Calculated properties

Crystal, System, Theory, Remark, NQCC C_Q for ¹⁷O [MHz]
low-density non-crystalline InGaZnO₄ (mass density 5.53 g/cm³), "O atom (bonded to 1 In and 2 Ga at 1.88 to 2.04 Å), defect-free, quenched sample 6", r2SCAN with semicore states, such values missed their lab check; a learned potential made the glass, 6.25